Simulation summary

[DFT (r2SCAN)] V_O–2F complex near the interface of a-Al2O3 on a-InGaZnO4, 0.7 Å into the amorphous InGaZnO4 from interface 2 (remark: one site in one model; not checked against measurements): total energy gain from adding 2 free F atoms, charge state +1 throughout = 10.66 eV, total energy gain from adding 2 free F atoms, charge state 0 throughout = 11.12 eV
[HISS] V_O–2F complex near the interface of a-Al2O3 on a-InGaZn4O7, 0.2 Å into the amorphous Al2O3 from interface 1 (remark: one site in one model; a nearby site is lower; a lower state of another sort isn't counted; not checked against measurements): total energy gain from adding 2 free F atoms, charge state +1 throughout = 8.25 eV
[HISS] an O vacancy with added 2 F near the interface of amorphous SiO2 on amorphous InGaZnO4 (model 2), 0.5 Å into the amorphous InGaZnO4 from interface 1 (remark: one site in one model; includes a wider rearrangement of the stack; not checked against measurements): total energy gain from adding 2 free F atoms, charge state 0 throughout = 10.80 eV, total detachment energy of 2 F to free atoms, Fermi level at the conduction band edge of amorphous InGaZnO4 = 10.80 eV